First-principles data

| compound | space group | case | method | remark | surface energy γ [J m⁻²] |
|---|---|---|---|---|---|
| tetragonal BaWO4 (1 0 1) | - | - | r2SCAN+U | - | 0.55 |
| PtAu2Sn4 (2 0 -1) | C2/m | - | r2SCAN+rVV10 | - | 0.84 |
| La3YO6 (21-34) | R-3 | - | DFT-r2SCAN | - | 0.98 |
| Fe3Ir (1 0 1) | P4/mmm | - | DFT-r2SCAN | - | 2.70 |
| CsCl-type TiTc (1 0 0) | - | - | DFT-r2SCAN | - | 2.77 |
| Sr7W4O19 (2 0 -1) | C2/m | - | r2SCAN+rVV10 | - | 0.90 |
| AgCuZnSiTe4 (0 0 1) | I-4 | - | r2SCAN+rVV10 | - | 0.46 |
| AlSiCN (01-13) | P3m1 | - | r2SCAN+rVV10 | may be polar | 3.27 |
| ZrTaSb (0 0 1) | Pnma | - | DFT-r2SCAN | - | 1.68 |
| La2SnO5 | Pnma | (110) surface | DFT-r2SCAN | - | 0.90 |
| Ba2GeTe2S2 (1 0 1) | P2_1/m | - | r2SCAN+rVV10 | - | 0.42 |
| LiAcBi (0001) | P-6m2 | - | r2SCAN+rVV10 | - | 1.00 |